{"compound": "gaseous TaHCl4", "system": "name: tetrachlorohydridotantalum", "method": "ωB97X-D3(BJ)", "Hirshfeld charge on the Ta atom [e]": 0.58, "Hirshfeld charge on the H atom [e]": -0.09, "least positive Hirshfeld charge on one Cl atom [e]": -0.14, "most positive Hirshfeld charge on one Cl atom [e]": -0.10}